{"formula": "lead monoselenide", "sg": "Fm-3m, no. 225", "case": "(111) cleavage, split across an interplanar gap of 1.78 Å, exposing selenium on one face and lead on the opposite face", "xc": "r²SCAN", "density of broken bonds [per nm²]": 18.1, "longitudinal elastic stiffness along the plane's normal [GPa]": 76}
{"formula": "pentatitanium trisilicide", "sg": "P63/mcm, no. 193", "case": "(0001) cleavage, Mn5Si3-type structure, cut between atomic planes 1.28 Å apart, with Ti outermost on one side and Ti and Si on the other", "xc": "r²SCAN", "density of broken bonds [per nm²]": 47.9, "longitudinal elastic stiffness along the plane's normal [GPa]": 285}
{"formula": "LiF", "sg": "Fm-3m", "case": "cleavage on the (211) plane, cut between atomic planes 0.81 Å apart, with Li and F outermost on both sides", "xc": "r²SCAN", "density of broken bonds [per nm²]": 41.0, "longitudinal elastic stiffness along the plane's normal [GPa]": 169}